First-principles data

Calculations on an O atom (of a hydroxyl; neighbours Ga at 1.87 Å (which has 4 O), In at 2.18 Å (6 O); H at 1.028 Å; 1.03 Å from the defect) at interstitial H (charge +1; as a hydroxyl; nearest metals Ga at 2.3 Å, Zn at 2.5 Å, Ga at 2.7 Å, In at 2.7 Å and Ga at 3.0 Å) in amorphous In-Ga-Zn oxide (In:Ga:Zn = 3:2:1) with r2SCAN meta-GGA (remark: such values missed their lab check; a learned potential made the glass) yield a quadrupole coupling C_Q of ¹⁷O of 4.95 MHz and a field-gradient asymmetry η of 0.28.
Calculations on an O atom (bonded to 2 In and 1 Ga; 3.37 Å from the defect) at an O vacancy holding one H (charge -1; as H on metal; the missing O was bonded to 2 In and 1 Zn; nearest metals In at 1.8 Å, In at 1.9 Å, Zn at 2.2 Å, Ga at 3.3 Å and Zn at 3.5 Å) in a-InGaZnO4 obtained at a quenching rate of 3 K ps⁻¹ with LAK on r2SCAN geometries (remark: such values missed their lab check; a learned potential made the glass; it may ionize in a larger cell; metals trap two of the electrons, and in HSE06 such forms are almost never as stable as charge +1) yield a quadrupole coupling C_Q of ¹⁷O of 5.21 MHz.
Calculations on an O atom (bonded to 3 In at 1.99 to 2.13 Å) in In2O3 in the amorphous phase (non-defective cell, melt-quench realization 5) with r2SCAN meta-GGA (remark: such values missed their lab check; a learned potential made the glass) yield a quadrupole coupling C_Q of ¹⁷O of 3.67 MHz and a field-gradient asymmetry η of 0.56.
With r2SCAN meta-GGA, we obtain for an O atom (bonded to 1 In and 3 Zn; 2.62 Å from the defect) at an O vacancy holding one H (charge -1; as H on metal; the missing O was bonded to 2 In and 2 Zn; nearest metals Zn at 1.7 Å, Zn at 2.0 Å, In at 2.1 Å, In at 2.1 Å and In at 3.1 Å) in a-In–Ga–Zn–O with cation ratio In:Ga:Zn = 1:1:2 (remark: such values missed their lab check; a learned potential made the glass; it may ionize in a larger cell; metals trap two of the electrons, and in HSE06 such forms are almost never as stable as charge +1) a quadrupole coupling C_Q of ¹⁷O of 1.23 MHz and a field-gradient asymmetry η of 0.42.
With HSE06 on r2SCAN geometries, we obtain for an O atom (bonded to 1 In and 2 Ga at 1.85 to 2.21 Å) in a-In–Ga–Zn–O with cation ratio In:Ga:Zn = 2:3:1 (non-defective cell, melt-quench realization 8) (remark: such values missed their lab check; a learned potential made the glass) a quadrupole coupling C_Q of ¹⁷O of 4.13 MHz.
With HSE06 on r2SCAN geometries, we obtain for an O atom (bonded to 3 In and 1 Ga; 3.81 Å from the defect) at an O vacancy holding one H (charge +1; as H on metal; the missing O was bonded to 1 In and 2 Ga; nearest metals Ga at 1.7 Å, In at 2.0 Å, Ga at 2.6 Å, Ga at 3.3 Å and In at 3.4 Å) in indium gallium oxide (amorphous, 1 In per 2 Ga) (remark: such values missed their lab check; a learned potential made the glass) a quadrupole coupling C_Q of ¹⁷O of 2.12 MHz.
With LAK on r2SCAN geometries, we obtain for an O atom (bonded to 2 Ga and 1 Zn; 2.92 Å from the defect) at an O vacancy with one H 2.9 Å away (charge -1; as H on metal; the missing O was bonded to 3 Ga; the metals nearest to the vacant site are Ga at 1.6 Å, Ga at 1.6 Å, Ga at 2.1 Å, Ga at 3.4 Å and Ga at 3.4 Å) in gallium zinc oxide (amorphous, 5 Ga per 1 Zn) (remark: such values missed their lab check; a learned potential made the glass; metals trap two of the electrons) a quadrupole coupling C_Q of ¹⁷O of 4.46 MHz.
Calculations on an O atom (bonded to 1 In and 2 Ga; 2.56 Å from the defect) at an O vacancy (charge +2; the missing O was bonded to 3 Ga; nearest metals Ga at 2.1 Å, Ga at 2.3 Å, Ga at 2.7 Å, Ga at 2.7 Å and Ga at 3.8 Å) in indium gallium oxide (amorphous, 1 In per 5 Ga) with LAK on r2SCAN geometries (remark: such values missed their lab check; a learned potential made the glass) yield a quadrupole coupling C_Q of ¹⁷O of 5.30 MHz.